DFT results

Formula & Symmetry & Method & Mean density of states in a window of roughly ±0.4 eV centred on E$_F$ [states/eV per atom] \\
\hline
Y$_2$In$_2$Se & C2/m & r2SCAN+SOC & 0.232 \\
Y2SbSe & C2/m & HSE06 & 0.329 \\